First-principles data

3.0×10²¹ cm⁻³ P-doped SiC (polytype 4H, P63mc, C-site dopant fraction 6.25%), uncharged dopants in a regular array, each on a hexagonal site next to 4 silicon atoms, r2SCAN lattice as before doping, 3m symmetry at the dopant, SOC ignored | HSE06 on r2SCAN geometries (remark: not checked against measurements; another form is close in energy, and other methods may prefer it; its carriers are neither clearly free nor bound; the conduction band edge is ill-defined) | shift on doping of the fourth-lowest level into which the conduction band edge splits: 0.152 eV | spectral weight of the fourth-lowest level into which the conduction band edge splits: 19 %
the gas-phase dissociation Ni(CO)(PF3)⁺ → Ni(CO)⁺ + PF3 | ωB97M-V//ωB97X-D3(BJ) (remark: not checked against measurements; far from the other functionals; the double hybrid and the other functionals disagree) | 0 K dissociation energy: 1.45 eV
reaction TiCp(NH)Cl3* → TiCpCl3* + NH* on N/Ti-terminated TiN(100) | r2SCAN+rVV10//rev-vdW-DF2 (remark: the same calculation in rev-vdW-DF2 missed its lab check) | ETS − EIS, with the adsorbed reactant as initial state: 2.22 eV
CH3CHCH2* dissociation to CH2CHCH2* + H* at the (111) surface of nickel | rev-vdW-DF2 (remark: not checked against measurements) | reaction energy relative to isolated adsorbed species, without coadsorbate interactions: -0.25 eV
reaction cyclo[CH2CH2CHCHCH]* → CpH* + H* on Si-terminated C49-TiSi2(021) (axes a < c < b) | rev-vdW-DF2 (remark: this method missed its lab check) | ETS − EIS, with the adsorbed reactant as initial state: 1.07 eV
Si2CN4 (space group Aea2), Al in an interstitial position (Al_i) | HSE (remark: a lower state may be missing; the host's gap may be too narrow; this method missed its lab check) | (+3/+1) CTL above the VBM: 2.05 eV | (+3/+1) CTL below the CBM: 3.76 eV | (+1/0) CTL above the VBM: 2.69 eV | (+1/0) CTL below the CBM: 3.12 eV | (0/−1) CTL above the VBM: 3.22 eV | (0/−1) CTL below the CBM: 2.59 eV
Al2O3 (space group R-3c), corundum phase, under uniaxial tensile stress in the [10-11] direction | r²SCAN | ε_trans (⊥ load, ⊥ [-12-10]) at ε_axial = +1%: -0.3 % | ε_trans (⊥ load, ⊥ [-12-10]) at ε_axial = +2.5%: -0.8 % | ε_trans (⊥ load, ⊥ [-12-10]) at ε_axial = +5%: -1.6 % | ε_trans (⊥ load, ⊥ [-12-10]) at ε_axial = +7.5%: -2.3 % | ε_trans (⊥ load, ⊥ [-12-10]) at ε_axial = +10%: -3.1 % | ε_trans (⊥ load, ⊥ [-12-10]) at ε_axial = +12.5%: -3.9 %
Mo2N(001) slab (β phase, Mo/N termination) with CH2CCH adsorbed | rev-vdW-DF2 (remark: this method missed its lab check) | formation energy w.r.t. CH4(g) + H2(g): 2.18 eV